First-principles data

At the DFT-HSE06 level, a defect pair of a substitutional Sn impurity and a substitutional O impurity (Sn_C–O_C) in diamond (carbon) (charge +1, spin 1/2, about Cs symmetry, nucleus: C with 4 C at 1.53 to 1.55 Å, 2.32 Å from the atom with the most spin, mean of 2 alike) shows a ¹³C hyperfine tensor eigenvalue with the smallest absolute value of 33.8 MHz, a principal ¹³C hyperfine coupling constant of intermediate magnitude of 34.1 MHz, a ¹³C hyperfine tensor eigenvalue with the largest absolute value of 50.3 MHz and a core polarisation term of the ¹³C isotropic HFCC of -4.82 MHz.
At the DFT-HSE06 level, As on Si's site next to Cl on C's site in 4H-SiC (P63mc) (4H polytype, charge -1, spin 1/2, on the hexagonal site of C and the hexagonal site of Si, about C1 symmetry, nucleus: C with 4 Si at 1.87 to 1.89 Å, 4.41 Å from the atom with the most spin) shows a ¹³C hyperfine tensor eigenvalue with the smallest absolute value of 25.8 MHz, a principal ¹³C hyperfine coupling constant of intermediate magnitude of 25.8 MHz, a ¹³C hyperfine tensor eigenvalue with the largest absolute value of 29.4 MHz and a core polarisation term of the ¹³C isotropic HFCC of -0.56 MHz.